{"formula": "GaAs (F-43m) with N on 6.25% of the As sites (1.4×10²¹ cm⁻³)", "case": "periodic array of neutral dopants, at the undoped r2SCAN lattice, no spin-orbit coupling", "xc": "TASK on r2SCAN geometries", "remark": "not checked against measurements", "no. of free carriers per dopant (host conduction or valence band)": 0.00}
{"formula": "amorphous SiO2 surface with an OH density of 4.1 nm⁻²", "case": "reaction O-H* + MoO2Cl2 → O-MoO2Cl* + HCl at a full inhibitor layer of acetic acid (bound by AcOH + OH* → C2H3O2* + H2O; 3.4 per nm²), less one molecule per cell,, supercell area 1.45 nm², p_gas = 10 Pa", "xc": "transition-state theory on HSE06-D3(BJ)//r2SCAN+rVV10", "remark": "not checked against measurements; one patch of a glass that a learned potential made; the separated products may be too high; the slab has a lower form; with estimated vibrations", "activation energy from the local Arrhenius slope for gaseous product desorption at 400 °C [eV]": 0.31, "common logarithm of k_des in s⁻¹ for the volatile product at 400 °C": 13.1}
{"formula": "a free-standing (101) film of 5 cation layers cut from tetragonal (P42/nmc) ZrO2", "case": "indexed on a 3.6 × 3.6 × 5.2 Å cell, 1×2 cell, bare", "xc": "r2SCAN+rVV10", "remark": "not checked against measurements; the k-mesh can miss a band edge", "IP (average of both sides) [eV]": 7.34, "electron affinity χ (two-surface average) [eV]": 2.86, "calculated bandgap energy (counting any surface states) [eV]": 4.5}
{"formula": "germanium (space group Fd-3m) with a substitutional silicon concentration of 1.4×10²¹ atoms/cm³ (3.12 at.%)", "case": "neutral dopants in a periodic supercell, undoped r2SCAN lattice parameters, without SOC, CBM taken at L", "xc": "TASK on r2SCAN geometries", "remark": "the same calculation in HSE06 missed its lab check; the band edge that is followed isn't the host's outermost in this method", "calculated dopant-induced band-gap change ΔEg between host-derived band edges [eV]": 0.028}
{"formula": "amorphous In-Ga-Zn oxide (In:Ga:Zn = 1:2:1)", "case": "Ga atom (bonded to 5 O; to 4 O without the defect; 2.99 Å from the defect) at interstitial H (charge -1; as a hydroxyl; nearest metals Ga at 2.3 Å, Zn at 2.3 Å, In at 2.6 Å, Ga at 2.8 Å and Ga at 3.0 Å)", "xc": "r²SCAN", "remark": "such values missed their lab check; a learned potential made the glass; it may ionize in a larger cell; metals trap two of the electrons, and in HSE06 such forms are almost never as stable as charge +1; the sign means little, as η is near 1", "gallium-71 quadrupolar coupling C_Q [MHz]": -10.3, "asymmetry parameter of the nuclear quadrupole interaction": 0.92}
{"formula": "wurtzite Ga0.750Sc0.250N, 180° domain wall, (10-10) wall plane", "case": "IDB*-type inversion domain wall (zigzag), one random occupation of a 216-site cell", "xc": "r2SCAN on r2SCAN+rVV10 geometries", "remark": "not checked against measurements; the path didn't fully converge", "average domain wall migration barrier per unit area for a one-step advance of a flat wall [mJ/m²]": 382}
{"formula": "4H-SiC", "case": "interstitial H atom next to C-site O, minimum-energy configuration at every charge state", "xc": "HSE", "remark": "its two charges lie on unlike sites or axes; not checked against measurements", "defect level E(+1/-1) − Ev, hydrostatic strain with ΔV/V₀ = -1.5% [eV]": 2.941, "defect level E(+1/-1) − Ev, hydrostatic strain with ΔV/V₀ = +1.5% [eV]": 2.911, "Fermi level above EV at which the stable charge state changes between +1 and -1, with -2% biaxial strain in the (001) plane [eV]": 2.710, "thermodynamic transition level (+1/-1) relative to the valence band maximum, uniaxial stress along [100] giving -1% strain, energetically preferred orientation [eV]": 2.824, "thermodynamic transition level (+1/-1) relative to the valence band maximum, uniaxial stress along [100] giving +1% strain, energetically preferred orientation [eV]": 2.942}
{"formula": "Si–Si bond scission in Si(SiH3)(SnH3)(OH)-SiH3 (SiGeSn cluster model) by aqueous F⁻", "case": "3 added explicit waters, c(etchant) = 1 mol/L, along the associative path", "xc": "ωB97M-V/SMD//B3LYP-D4", "remark": "this method missed its lab check", "product-complex free energy at 25 °C, referenced to the free reactants [kJ mol⁻¹]": -54.2}
{"formula": "Si(100)-(2×1), with one F on each dimer atom", "case": "surface Si atom (bonded to F and 2 Si, and to F of the adsorbate; 1.4 Å below the adsorbate-free surface's top heavy atom; one of 2 alike) beside reacted XeF2 (split into Xe (with no bond to the surface) and 2 × F (on Si)), coverage 0.85 per nm²", "xc": "PBEsol ΔSCF on r2SCAN+rVV10 geometries", "remark": "its lab check passed, but had no case like this; other products may be lower", "Si 2p3/2 BE (vs. E_vac of the adsorbate-free surface, one-point calibration to experiment) [eV]": 107.62, "Si 2p3/2 relative binding energy (substrate line set to zero) [eV]": 1.98}
{"formula": "the aqueous equilibrium [Au(H2O)4]³⁺ + C3H4N2 ⇌ [Au(C3H4N2)(H2O)3]³⁺ + H2O", "case": "ligand, in any protonation state: pyrazole", "xc": "r2SCAN-D4/SMD//B3LYP-D4 with no outer waters", "remark": "the same calculation in ωB97M-V/SMD missed its lab check; the method's mean absolute error on like measurements is 8.8 log units", "log₁₀ K_bind (25 °C)": 16.0}
{"formula": "polar orthorhombic (Pca21) Hf0.5Zr0.5O2 with Al on 6.25% of the cation sites and compensating vacancies on 1.56% of the O sites", "case": "clamped to the polar phase's (001) plane at +2% biaxial strain, in its own lowest orientation, one quasi-random Hf15Zr15Al2O63 cell", "xc": "HSE06 on r2SCAN+rVV10 geometries", "remark": "not checked against measurements", "calculated bandgap energy (counting any defect levels) [eV]": 5.1}
{"formula": "beta-Si3N4", "xc": "rev-vdW-DF2", "remark": "has imaginary modes", "highest phonon wavenumber, LO-TO splitting not included [cm-1]": 1031, "zero-point vibrational energy [eV atom⁻¹]": 0.112, "S_vib at 298 K per mole of formula units [J/(mol K)]": 66.2}